Compound	Space group	Theory	Result
AgC₂Sb	P1, No. 1	r²SCAN+rVV10	mass per unit volume 6.31 g/cc; energy relative to competing phases 42 meV per atom; cohesive energy 5.30 eV/atom; density of states at the Fermi energy 0.17 per eV per atom
PtGaSi2	R-3m	r2SCAN	mass per unit volume 7.48 g/cc; energy relative to competing phases 44 meV per atom; cohesive energy 4.85 eV/atom; density of states at the Fermi energy 0.24 per eV per atom
Ge₂MoO₆	I4₁md, No. 109	r²SCAN+U	mass per unit volume 6.18 g/cc; energy relative to competing phases 41 meV per atom
CaAgTe₂	P2₁/c, No. 14	r2SCAN	mass per unit volume 5.94 g/cc; energy relative to competing phases 110 meV per atom; cohesive energy 3.26 eV/atom